Simulation summary

With r2SCAN+rVV10, we obtain for one Na atom on free-standing monolayer 1H-WS2 with one W vacancy (remark: not checked against measurements; leaving the opening costs more) a through-sheet diffusion barrier from where the atom lands of 1.17 eV.
With GGA-PBEsol, we obtain for the band of the Si-O stretch of O bonded to Hf and Si (mixed with the Hf-O stretch of O bonded to Hf and Si; one mode per cell) at the reacting site after the step Hf-O-H* + HfCl4 → Hf-O-HfCl3* + HCl (earlier: HfCl4 binds at O-H and loses Cl as HCl, then H2O replaces the grafted group's Cl with OH, releasing HCl (three times)) on hydroxylated α-cristobalite SiO₂(101) (single silanols, 4.9 OH/nm²) (lateral cell size 1.6 nm²) (remark: such values missed their lab check in r2SCAN+rVV10; the product may have lower forms) a harmonic frequency of 1013 cm⁻¹.
With a collision-limit estimate on ωB97M-V//PBE0-D3(BJ), we obtain for the gas-phase reaction Ti(NMe2)3(OPh) → Ti(NMe2)3 + OPh (remark: not checked against measurements; unsure, as CCSD(T) disagrees) a maximum possible log10 k∞ at 200 °C, k∞ in s⁻¹ of -21.3, a maximum possible log10 k∞ at 300 °C, k∞ in s⁻¹ of -14.2 and a maximum possible log10 k∞ at 400 °C, k∞ in s⁻¹ of -9.1.
Calculations on a (001)-oriented SrRuO₃/P4mm-BaTiO₃/SrRuO₃ heterostructure with SrO-terminated electrodes under short-circuit boundary conditions (abrupt interfaces, cubic-phase perovskite SrRuO₃ strained to match a single-domain, TiO₂-terminated film of 25 cation planes) with HSE06 band edges on the r2SCAN+rVV10 line-up (remark: this method missed its lab check; a band edge is near the Fermi level in r2SCAN+rVV10, so carriers may spill into the film) yield an electron barrier Φ_e at the interface with negative bound polarization charge of 1.55 eV, an electron barrier height for polarization directed toward the interface of 0.65 eV, a Φ_p (P pointing away from the interface) of 1.77 eV and a Schottky barrier for holes Φ_Bp (P toward the contact) of 2.67 eV.